An ordered monolayer of the aminosilane C12H29NSi (O-H* + R-SiMe2(NMe2) → O-SiMe2R* + HNMe2, R = octyl) on hydroxylated wurtzite ZnO(0001), with 5.6 bridging OH per nm² was studied in rev-vdW-DF2 (remark: this kind of calculation missed its lab check; the polar slab has an unscreened field), where its surface coverage giving the lowest energy per molecule, out of 2.22 and 2.77 equals 2.22 molecules/nm². Within rev-vdW-DF2, an ordered monolayer of the thiol C10H5F17S (R-SH → RS* + H*, R = 1H,1H,2H,2H-perfluorodecyl, H* on a surface anion) on bare rutile TiO2(110) (remark: this kind of calculation missed its lab check; sensitive to the slab's thickness; at one density or more, protons moved, so the layer isn't quite the equation's product) is found to have a coverage Γ of lowest E per molecule (tested at 2.09, 2.61 and 3.49) of 2.09 molecules/nm².